Calculated properties

MgYIn (P31m), Cd on the Mg site, 1 in every 9 substituted; LDA (remark: doubtful: it includes the strain energy of another functional's geometry); substitution energy E_sub: -0.2 eV
ordered TiPtSe2.5Te1.5 (P3m1), I on the Te site (site 2 of 3), 1 in every 9 substituted; MACE-MPA-0 (machine-learned potential) (remark: doubtful: it includes the strain energy of another functional's geometry); substitution energy E_sub: 0.5 eV
ordered PtSe1.6Te0.4 (P-1), Cl on the Se site (site 1 of 4), 1 in every 16 substituted; SevenNet-l3i5 (machine-learned potential) (remark: doubtful: it includes the strain energy of another functional's geometry); substitution energy E_sub: 0.2 eV
ordered Ga0.5Al1.5NP (P3m1), Zn on the Ga site, 1 in every 4 substituted; r2SCAN; substitution energy E_sub: 0.3 eV
LiBa4Sb3O12 (Im-3m), Sr on the Ba site, 1 in every 8 substituted; HSE06 (remark: doubtful: it includes the strain energy of another functional's geometry); substitution energy E_sub: 0.1 eV
indium monotelluride (I4/mcm), Er on the In site (4-fold site), 1 in every 16 substituted; r2SCAN; substitution energy E_sub: -2.5 eV
LaIrPtGa2 (Cmme), Au on the Pt site, 1 in every 6 substituted; PBEsol; substitution energy E_sub: 0.8 eV
GeBi4Te7 (P-3m1), Rh substituting for Bi (site 2 of 2), 1 in 16; rVV10; substitution energy E_sub: 0.6 eV
Mg2GaPN4 (Pmn21), S substituting for N (site 3 of 3), 1 in 16; MACE-MPA-0 (machine-learned potential); substitution energy E_sub: 1.3 eV
rock-salt scandium nitride, Cd on the Sc site, 1 in every 27 substituted; mBEEF (remark: doubtful: it includes the strain energy of another functional's geometry); substitution energy E_sub: 6.6 eV
Mg4NiZn (Fmmm), Au on the Zn site, 1 in every 4 substituted; r2SCAN+SOC (remark: doubtful: it includes the strain energy of another functional's geometry); substitution energy E_sub: -1.3 eV
MgNbGa2 (P4/mmm), Zn on the Mg site, 1 in every 8 substituted; HSE06; substitution energy E_sub: -0.1 eV